First-principles data

With r²SCAN+rVV10 with HSE06 band edges, we obtain for Pbam Ca2SnO4(010) on P63/mmc MoS2(0001) a valence offset (film less substrate) of -0.933 eV and a conduction offset (film less substrate) of 2.10 eV.
With r²SCAN+rVV10 with HSE06 band edges, we obtain for the hexagonal Ru(10-11)/cubic LiCl(100) interface (remark: this method failed a lab check: a barrier's change between two metals on one substrate) an electron barrier of 3.85 eV and a hole barrier of 4.04 eV.
Calculations on Yb3Si5 on BeTe(110) with r²SCAN with HSE06 band edges (remark: this method failed a lab check: a barrier's change between two contacts on one III–V crystal; this method failed a lab check: a barrier's change between two nitrides or other such compounds on Si or Ge) yield an electron barrier of 1.94 eV and a hole barrier of 0.472 eV.
With r²SCAN with HSE06 band edges, we obtain for the ZrSi2–Cd2SeTe(110) interface (remark: this method failed a lab check: a barrier's change between two contacts on one III–V crystal; this method failed a lab check: a barrier's change between two nitrides or other such compounds on Si or Ge) an electron barrier of -0.0878 eV and a hole barrier of 1.18 eV.
Calculations on Fm-3m NaCl(100) on Pca21 CoAsS(010) with r²SCAN+rVV10 with HSE06 band edges yield a valence offset (film less substrate) of -2.23 eV and a conduction offset (film less substrate) of 2.67 eV.
With r²SCAN+rVV10 with HSE06 band edges, we obtain for Pnma Co2Si(101) on F-43m ZnS(110) (remark: this method failed a lab check: a barrier's change between two metals on one substrate) an electron barrier of 1.35 eV and a hole barrier of 2.06 eV.
With r²SCAN+rVV10, we obtain for the tetragonal In(101)/tetragonal GeO2(100) interface, lattice match 2 (remark: this method failed a lab check: work of separation) a work of separation of 0.562 J/m².
Calculations on P-6m2 GaSe(0001) on P-3m1 Tm2O2S(0001) with r²SCAN+rVV10 yield a work of separation of 0.459 J/m², a shortest distance across of 3.32 Å and an interface dipole of -0.497 eV.
With a dielectric-dependent hybrid with spin–orbit coupling, we obtain for β-Al0.75In0.25GaO3/β-Al1.5In0.25Ga0.25O3 on β-AlGaO3(010) an electron barrier from the first layer into the second of 0.495 eV, a calculated first layer's gap of 5.66 eV and a calculated second layer's gap of 6.40 eV.
With r2SCAN, we obtain for Mn2FeB2 (Pmmn) a smallest cell that fits MgO(001) within 2% of 9 Å² and a strain at the best simple match to MgO(001) of 1.3 %.
Calculations on Fm-3m Ni(111) on P63/mmc AuSn(0001) with r²SCAN+rVV10 yield a shortest distance across of 2.53 Å and a contact potential of 0.145 eV.
With r2SCAN, we obtain for Hf3Ti3BeGe2 (P-62m, No. 189) (partner: sapphire(0001)) a work of adhesion to sapphire(0001) by r2SCAN of 1.74 J/m².
Calculations on P63/mmc Ti2AlC(0001) on F-43m InAs(110) with r²SCAN+rVV10 (remark: this method failed a lab check: work of separation) yield a work of separation of 2.80 J/m².
With HSE06 with spin–orbit coupling, we obtain for the Sn0.125Ge0.875/Sn0.125Si0.875 interface, (110) orientation, at the in-plane lattice constant of Ge0.9Sn0.1 an electron barrier from the first layer into the second of -0.0958 eV, a hole barrier from the first layer into the second of 0.477 eV, a calculated first layer's gap of 0.295 eV and a calculated second layer's gap of 0.677 eV.
Calculations on tetragonal MgF2(100) grown on cubic NaH(100) with r²SCAN+rVV10 with HSE06 band edges yield a valence offset (film less substrate) of -5.63 eV and a conduction offset (film less substrate) of -0.891 eV.
With r²SCAN+rVV10, we obtain for the cubic V3Sn(100)/hexagonal AlN(10-10) interface a shortest distance across of 1.98 Å and an interface dipole of 1.18 eV.
With r²SCAN+rVV10 with HSE06 band edges, we obtain for the cubic Mo(110)/monoclinic ZnSiO3(110) interface (remark: this method failed a lab check: a barrier's change between two metals on one substrate) an electron barrier of 1.81 eV and a hole barrier of 3.74 eV.
Calculations on the cubic Pt(111)/hexagonal HfB2(0001) interface, lattice match 2 with r²SCAN+rVV10 yield a work of separation of 6.32 J/m², a shortest distance across of 2.58 Å and a contact potential of 1.07 eV.
With r²SCAN+rVV10, we obtain for the trigonal MgBr2(0001)/tetragonal AlInP2(112) [zincblende (110)] interface a work of separation of 0.177 J/m², a shortest distance across of 3.61 Å and an interface dipole of -0.131 eV.
With r²SCAN+rVV10, we obtain for P42/mnm GeO2(100) on P42/mnm MnO2(100) a work of separation of 3.19 J/m², a shortest distance across of 1.90 Å and an interface dipole of 0.782 eV.
Calculations on the cubic AlP(110)/tetragonal ZnGeAs2(110) interface with r²SCAN+rVV10 yield a work of separation of 1.91 J/m², a shortest distance across of 2.34 Å and an interface dipole of -0.0607 eV.
Calculations on monolayer MoTe2 on HfTe2 with r²SCAN+rVV10 with HSE06 band edges (remark: this method failed a lab check: a barrier's change between two contacts, against spectra) yield an electron barrier of 1.07 eV and a hole barrier of 0.304 eV.
Calculations on SrGaGeN3 (P21, No. 4) with r2SCAN yield a volume of 14 Å³ per atom.
With r²SCAN+rVV10, we obtain for MAX-phase Ti2GaN (partner: MgO(001)) a work of adhesion to MgO(001) by r2SCAN+rVV10 of 1.34 J/m² and a wetting ratio with MgO(001) by r2SCAN+rVV10 of 0.28.
With r2SCAN, we obtain for the TiGe2–InGaP2(001) interface an interface energy of 0.727 J/m².
Calculations on the cubic LiH(100)/cubic Si(100) interface with r²SCAN+rVV10 yield a shortest distance across of 1.53 Å and an interface dipole of -1.72 eV.
With r²SCAN+rVV10, we obtain for the cubic K2S(110)/rhombohedral KPrS2(0001) interface, lattice match 2 a work of separation of 0.480 J/m², a shortest distance across of 2.95 Å and an interface dipole of 1.77 eV.
With r²SCAN+rVV10 with HSE06 band edges, we obtain for Pm-3m TbZn(100) on Fm-3m LiCl(100) (remark: this method failed a lab check: a barrier's change between two metals on one substrate; 4f levels left out) an electron barrier of 2.28 eV and a hole barrier of 5.62 eV.
Calculations on the orthorhombic CuSe2(010)/tetragonal SnO2(101) interface with r²SCAN+rVV10 with HSE06 band edges (remark: this method failed a lab check: a barrier's change between two metals on one substrate) yield an electron barrier of 0.0748 eV and a hole barrier of 2.78 eV.
Calculations on the hexagonal Si3N4(0001)/cubic Si(111) interface with r²SCAN+rVV10 yield a work of separation of 2.80 J/m², a shortest distance across of 1.78 Å and an interface dipole of -0.429 eV.
With r²SCAN+rVV10, we obtain for the orthorhombic SrSn(010)/trigonal SiO2(01-11) interface a shortest distance across of 2.37 Å and an interface dipole of -2.91 eV.
Calculations on a (10-11)-oriented PbGe2O6 surface (P-31m, No. 162) with r2SCAN yield a surface energy of 1.1 J/m².